DFT-r2SCAN predicts that Na4O5Re (P-1) has a m*_DOS (electrons) of 7.0 m_e, a 300 K effective density of conduction-band states NC of 4.6e+20 cm⁻³, an energy separation to the next conduction band of the same spin of 0.06 eV, an energy separation to the opposite-spin conduction band minimum of 0.32 eV, a mh* of 19 m_e and a mh* (DOS) of 11 m_e.
DFT-r2SCAN predicts that Ga2SeSi (I-42d) has a m*_DOS (electrons) of 0.66 m_e, a 300 K effective density of conduction-band states NC of 1.3e+19 cm⁻³, a CB1–CB2 separation of 0.00 eV, a mh* of 0.48 m_e, a mh* (DOS) of 1.8 m_e and an effective density of states in the valence band at 300 K of 5.9e+19 cm⁻³.
r2SCAN+U gives La2NiPtO6 (P21/c) a m*_DOS (electrons) of 5.4 m_e, a 300 K effective density of conduction-band states NC of 3.1e+20 cm⁻³, an energy separation to the next conduction band of the same spin of 0.00 eV, a mh* of 2.6 m_e, a mh* (DOS) of 4.0 m_e and an effective density of states in the valence band at 300 K of 2e+20 cm⁻³.
r2SCAN+rVV10 predicts that Rb2LiBiCl6 (Fm-3m) has a m*_DOS (electrons) of 2.7 m_e, a 300 K effective density of conduction-band states NC of 1.1e+20 cm⁻³, a CB1–CB2 separation of 0.05 eV, a mh* of 1.5 m_e, a mh* (DOS) of 5.0 m_e and an effective density of states in the valence band at 300 K of 2.8e+20 cm⁻³.
r2SCAN+rVV10 gives Fr2LiSbBr6 (Fm-3m) a m*_DOS (electrons) of 1.4 m_e, a 300 K effective density of conduction-band states NC of 4.2e+19 cm⁻³, a CB1–CB2 separation of 0.91 eV, a mh* of 1.2 m_e, a mh* (DOS) of 5.0 m_e and an effective density of states in the valence band at 300 K of 2.8e+20 cm⁻³.
DFT-r2SCAN gives LiNaNpS3 (P21/m) a m*_DOS (electrons) of 19 m_e, a 300 K effective density of conduction-band states NC of 2.1e+21 cm⁻³, an energy separation to the next conduction band of the same spin of 0.00 eV, a mh* of 9.8 m_e, a mh* (DOS) of 12 m_e and an effective density of states in the valence band at 300 K of 1.1e+21 cm⁻³.
r2SCAN+rVV10 predicts that AlBi3Te6 (Cmc21) has a m*_DOS (electrons) of 0.71 m_e, a 300 K effective density of conduction-band states NC of 1.5e+19 cm⁻³, a CB1–CB2 separation of 0.00 eV, a mh* of 0.65 m_e, a mh* (DOS) of 1.8 m_e and an effective density of states in the valence band at 300 K of 6e+19 cm⁻³.
DFT-r2SCAN predicts that O8RuS2Tl (R-3) has a m*_DOS (electrons) of 18 m_e, a 300 K effective density of conduction-band states NC of 1.9e+21 cm⁻³, an energy separation to the next conduction band of the same spin of 1.41 eV, a mh* of 15 m_e, a mh* (DOS) of 11 m_e and an effective density of states in the valence band at 300 K of 9.5e+20 cm⁻³.
r2SCAN+rVV10 predicts that BaMgZn2Br8 (P-3) has a m*_DOS (electrons) of 0.31 m_e, a 300 K effective density of conduction-band states NC of 4.3e+18 cm⁻³, a CB1–CB2 separation of 0.87 eV, a mh* of 2.2 m_e, a mh* (DOS) of 5.4 m_e and an effective density of states in the valence band at 300 K of 3.2e+20 cm⁻³.
r2SCAN+rVV10 predicts that C12H16Cl2O2 (P21/c) has a m*_DOS (electrons) of 11 m_e, a 300 K effective density of conduction-band states NC of 9e+20 cm⁻³, a CB1–CB2 separation of 0.00 eV, a mh* of 9.6 m_e, a mh* (DOS) of 11 m_e and an effective density of states in the valence band at 300 K of 8.9e+20 cm⁻³.
r2SCAN+U+rVV10 gives Br6CoKSc (C2) a m*_DOS (electrons) of 16 m_e, a 300 K effective density of conduction-band states NC of 1.7e+21 cm⁻³, an energy separation to the next conduction band of the same spin of 0.37 eV, a mh* of 7.6 m_e, a mh* (DOS) of 8.4 m_e and an effective density of states in the valence band at 300 K of 6.1e+20 cm⁻³.
DFT-r2SCAN predicts that Cl2F4Rb2Rh (I4/mmm) has a m*_DOS (electrons) of 9.1 m_e, a 300 K effective density of conduction-band states NC of 6.9e+20 cm⁻³, an energy separation to the next conduction band of the same spin of 1.90 eV, an energy separation to the opposite-spin conduction band minimum of 1.47 eV, a mh* of 3.6 m_e and a mh* (DOS) of 4.0 m_e.
DFT-r2SCAN predicts that O8Rb3ScV2 (P-3m1) has a m*_DOS (electrons) of 2.5 m_e, a 300 K effective density of conduction-band states NC of 1e+20 cm⁻³, a CB1–CB2 separation of 0.00 eV, a mh* of 3.5 m_e, a mh* (DOS) of 11 m_e and an effective density of states in the valence band at 300 K of 9.6e+20 cm⁻³.
r2SCAN+rVV10 gives Tl2LaP2S7 (C2/m) a m*_DOS (electrons) of 2.0 m_e, a 300 K effective density of conduction-band states NC of 6.9e+19 cm⁻³, a CB1–CB2 separation of 0.11 eV, a mh* of 1.2 m_e, a mh* (DOS) of 2.8 m_e and an effective density of states in the valence band at 300 K of 1.2e+20 cm⁻³.
DFT-r2SCAN predicts that Y2Pd2O7 (Fd-3m) has a m*_DOS (electrons) of 1.8 m_e, a 300 K effective density of conduction-band states NC of 6.3e+19 cm⁻³, a CB1–CB2 separation of 0.00 eV, a mh* of 2.1 m_e, a mh* (DOS) of 6.3 m_e and an effective density of states in the valence band at 300 K of 3.9e+20 cm⁻³.
r2SCAN+U+rVV10 gives CaI6Mn2 (P-31m) a m*_DOS (electrons) of 5.1 m_e, a 300 K effective density of conduction-band states NC of 2.9e+20 cm⁻³, an energy separation to the next conduction band of the same spin of 0.00 eV, a mh* of 3.3 m_e, a mh* (DOS) of 9.9 m_e and an effective density of states in the valence band at 300 K of 7.8e+20 cm⁻³.
DFT-r2SCAN gives N7Pa3Pu (Cmcm) a m*_DOS (electrons) of 2.6 m_e, a 300 K effective density of conduction-band states NC of 1e+20 cm⁻³, an energy separation to the next conduction band of the same spin of 0.23 eV, a mh* of 3.7 m_e, a mh* (DOS) of 5.5 m_e and an effective density of states in the valence band at 300 K of 3.2e+20 cm⁻³.
r2SCAN+rVV10 predicts that C12H18CdN10O10P2 (P-1) has a m*_DOS (electrons) of 8.2 m_e, a 300 K effective density of conduction-band states NC of 5.9e+20 cm⁻³, a CB1–CB2 separation of 0.17 eV, a mh* of 5.8 m_e, a mh* (DOS) of 4.9 m_e and an effective density of states in the valence band at 300 K of 2.8e+20 cm⁻³.
r2SCAN+U gives MgMnO5Si (P-1) a m*_DOS (electrons) of 7.1 m_e, a 300 K effective density of conduction-band states NC of 4.8e+20 cm⁻³, an energy separation to the next conduction band of the same spin of 0.20 eV, a mh* of 6.7 m_e, a mh* (DOS) of 10 m_e and an effective density of states in the valence band at 300 K of 8.5e+20 cm⁻³.
r2SCAN+U+rVV10 predicts that Br8CoFe2Rb (P1) has a m*_DOS (electrons) of 7.9 m_e, a 300 K effective density of conduction-band states NC of 5.6e+20 cm⁻³, an energy separation to the next conduction band of the same spin of 0.05 eV, an energy separation to the opposite-spin conduction band minimum of 1.11 eV, a mh* of 9.0 m_e and a mh* (DOS) of 7.9 m_e.
r2SCAN+rVV10 predicts that C9H10Cl2N2 (P-1) has a m*_DOS (electrons) of 12 m_e, a 300 K effective density of conduction-band states NC of 1e+21 cm⁻³, a CB1–CB2 separation of 0.24 eV, a mh* of 2.5 m_e, a mh* (DOS) of 2.4 m_e and an effective density of states in the valence band at 300 K of 9.5e+19 cm⁻³.
r2SCAN+U gives CoO8Ta2Zn2 (C2/c) a m*_DOS (electrons) of 5.1 m_e, a 300 K effective density of conduction-band states NC of 2.9e+20 cm⁻³, an energy separation to the next conduction band of the same spin of 0.00 eV, an energy separation to the opposite-spin conduction band minimum of 0.37 eV, a mh* of 6.2 m_e and a mh* (DOS) of 3.4 m_e.
r2SCAN+rVV10 gives Cl4GdH2Sc (P-6m2) a m*_DOS (electrons) of 7.0 m_e, a 300 K effective density of conduction-band states NC of 4.6e+20 cm⁻³, an energy separation to the next conduction band of the same spin of 0.00 eV, a mh* of 3.8 m_e, a mh* (DOS) of 4.9 m_e and an effective density of states in the valence band at 300 K of 2.7e+20 cm⁻³.
DFT-r2SCAN gives Ca4GeN4 (P21/c) a m*_DOS (electrons) of 0.40 m_e, a 300 K effective density of conduction-band states NC of 6.3e+18 cm⁻³, a CB1–CB2 separation of 0.99 eV, a mh* of 4.3 m_e, a mh* (DOS) of 4.7 m_e and an effective density of states in the valence band at 300 K of 2.6e+20 cm⁻³.
r2SCAN+rVV10 predicts that RbLuSiS4 (Pnma) has a m*_DOS (electrons) of 2.1 m_e, a 300 K effective density of conduction-band states NC of 7.9e+19 cm⁻³, a CB1–CB2 separation of 0.00 eV, a mh* of 1.3 m_e, a mh* (DOS) of 3.5 m_e and an effective density of states in the valence band at 300 K of 1.7e+20 cm⁻³.
r2SCAN+rVV10 predicts that Cs2Li2Te4Th (C2/m) has a m*_DOS (electrons) of 1.7 m_e, a 300 K effective density of conduction-band states NC of 5.5e+19 cm⁻³, a CB1–CB2 separation of 0.88 eV, a mh* of 1.4 m_e, a mh* (DOS) of 2.6 m_e and an effective density of states in the valence band at 300 K of 1.1e+20 cm⁻³.
DFT-r2SCAN gives Ca3Hf3N8W (R-3m) a m*_DOS (electrons) of 0.37 m_e, a 300 K effective density of conduction-band states NC of 5.7e+18 cm⁻³, a CB1–CB2 separation of 0.46 eV, a mh* of 0.55 m_e, a mh* (DOS) of 1.0 m_e and an effective density of states in the valence band at 300 K of 2.7e+19 cm⁻³.
DFT-r2SCAN predicts that InPt2SbZr2 (I-42d) has a m*_DOS (electrons) of 2.2 m_e, a 300 K effective density of conduction-band states NC of 8.3e+19 cm⁻³, a CB1–CB2 separation of 0.00 eV, a mh* of 1.1 m_e, a mh* (DOS) of 3.0 m_e and an effective density of states in the valence band at 300 K of 1.3e+20 cm⁻³.
DFT-r2SCAN predicts that AsBrCeO4 (C2/m) has a m*_DOS (electrons) of 32 m_e, a 300 K effective density of conduction-band states NC of 4.6e+21 cm⁻³, a CB1–CB2 separation of 0.00 eV, a mh* of 1.3 m_e, a mh* (DOS) of 9.0 m_e and an effective density of states in the valence band at 300 K of 6.8e+20 cm⁻³.
DFT-r2SCAN predicts that chalcopyrite silver aluminum diselenide has a m*_DOS (electrons) of 0.17 m_e, a 300 K effective density of conduction-band states NC of 1.7e+18 cm⁻³, a CB1–CB2 separation of 1.04 eV, a mh* of 1.3 m_e, a mh* (DOS) of 1.7 m_e and an effective density of states in the valence band at 300 K of 5.5e+19 cm⁻³.
r2SCAN+rVV10 gives Li2AcPuSe4 (P2/m) a m*_DOS (electrons) of 5.8 m_e, a 300 K effective density of conduction-band states NC of 3.5e+20 cm⁻³, an energy separation to the next conduction band of the same spin of 0.13 eV, an energy separation to the opposite-spin conduction band minimum of 0.12 eV, a mh* of 9.6 m_e and a mh* (DOS) of 6.3 m_e.
r2SCAN+rVV10 gives S4SiSn2 (Cm) a m*_DOS (electrons) of 0.80 m_e, a 300 K effective density of conduction-band states NC of 1.8e+19 cm⁻³, a CB1–CB2 separation of 0.85 eV, a mh* of 0.57 m_e, a mh* (DOS) of 0.64 m_e and an effective density of states in the valence band at 300 K of 1.3e+19 cm⁻³.